rVV10 gives monoclinic MnPt$_{2}$Se$_{6}$ (manganese platinum selenide) (C2/m, No. 12) a lowest optical phonon at the zone centre (negative if imaginary) of 59.59 cm⁻¹.
PBEsol predicts that orthorhombic TiMoAl$_{2}$ intermetallic (Imm2, No. 44) has a lowest optical phonon at the zone centre (negative if imaginary) of 147.8 cm⁻¹.
PBEsol gives tetragonal La$_{2}$Pd$_{4}$P$_{3}$ (lanthanum palladium phosphide) (I$\bar{4}$m2, No. 119) a lowest optical phonon at the zone centre (negative if imaginary) of 66.58 cm⁻¹.
MACE-MPA-0 (machine-learned potential) gives Mg3AgCu2 (P4/mmm) a lowest optical phonon at the zone centre (negative if imaginary) of 81.37 cm⁻¹.
PET-OMAD-S (machine-learned potential) predicts that tetragonal TiPd$_{7}$ intermetallic (I4/mmm, No. 139) has a lowest optical phonon at the zone centre (negative if imaginary) of 107.0 cm⁻¹.
PBEsol gives CoCuInBi (Pmc21) a lowest optical phonon at the zone centre (negative if imaginary) of 61.75 cm⁻¹.
PET-OMat-S (machine-learned potential) predicts that tetragonal CuAl$_{2}$Se$_{4}$ (copper aluminum selenide) (I$\bar{4}$2m, No. 121) has a lowest optical phonon at the zone centre (negative if imaginary) of 85.25 cm⁻¹.
PBEsol gives hexagonal Ta$_{2}$BP (P6$_{3}$/mmc, No. 194) a lowest optical phonon at the zone centre (negative if imaginary) of 102.2 cm⁻¹.
MACE-MPA-0 (machine-learned potential) predicts that tetragonal RhPtNi$_{2}$ intermetallic (I$\bar{4}$m2, No. 119) has a lowest optical phonon at the zone centre (negative if imaginary) of 141.4 cm⁻¹.
MEAM (force field) predicts that rhombohedral Fe$_{5}$Al$_{2}$ intermetallic (R$\bar{3}$m, No. 166) has a lowest optical phonon at the zone centre (negative if imaginary) of 137.6 cm⁻¹.
PET-OMat-S (machine-learned potential) predicts that hexagonal Hf$_{3}$PdNi$_{2}$Al$_{3}$ intermetallic (P$\bar{6}$2m, No. 189) has a lowest optical phonon at the zone centre (negative if imaginary) of 89.50 cm⁻¹.
PET-OMat-S (machine-learned potential) gives tetragonal MnFe$_{2}$PtNi$_{2}$ intermetallic (P4mm, No. 99) (remark: not the ground state) a lowest optical phonon at the zone centre (negative if imaginary) of 78.29 cm⁻¹.
PBEsol gives Hf4RhPd (Cmmm) a lowest optical phonon at the zone centre (negative if imaginary) of 80.92 cm⁻¹.
PBEsol predicts that hexagonal FeNi$_{2}$ intermetallic (P$\bar{6}$2m, No. 189) has a lowest optical phonon at the zone centre (negative if imaginary) of 42.81 cm⁻¹.
PBEsol gives V2Co2Zn (P4/mbm) a lowest optical phonon at the zone centre (negative if imaginary) of 108.4 cm⁻¹.
PBEsol predicts that tetragonal Mn$_{2}$FeNi intermetallic (I$\bar{4}$m2, No. 119) (remark: doubtful) has a lowest optical phonon at the zone centre (negative if imaginary) of 207.7 cm⁻¹.
PBEsol predicts that tetragonal SrZn$_{2}$InGa intermetallic (I4mm, No. 107) has a lowest optical phonon at the zone centre (negative if imaginary) of 41.58 cm⁻¹.
SevenNet-0 (machine-learned potential) gives hexagonal Hf$_{3}$PtAl$_{3}$Ge$_{2}$ (hafnium platinum aluminum germanide) (P$\bar{6}$2m, No. 189) a lowest optical phonon at the zone centre (negative if imaginary) of 55.21 cm⁻¹.
PBEsol gives hexagonal YPd$_{2}$Si (yttrium palladium silicide) (P6$_{3}$/mmc, No. 194) a lowest optical phonon at the zone centre (negative if imaginary) of 81.99 cm⁻¹.
PBEsol gives RhCoNiAl3 (P4mm) a lowest optical phonon at the zone centre (negative if imaginary) of 137.3 cm⁻¹.
MACE-MPA-0 (machine-learned potential) predicts that tetragonal Ti$_{3}$Pd$_{2}$ intermetallic (P4/mmm, No. 123) has a lowest optical phonon at the zone centre (negative if imaginary) of 49.07 cm⁻¹.
PBEsol predicts that monoclinic Cu$_{2}$GeO$_{3}$ (Cc, No. 9) has a lowest optical phonon at the zone centre (negative if imaginary) of 61.34 cm⁻¹.
SevenNet-l3i5 (machine-learned potential) gives CdHgZn3Se5 (Imm2) a lowest optical phonon at the zone centre (negative if imaginary) of 27.70 cm⁻¹.
SevenNet-0 (machine-learned potential) predicts that In2GaTe2Se (I4mm) has a lowest optical phonon at the zone centre (negative if imaginary) of 23.24 cm⁻¹.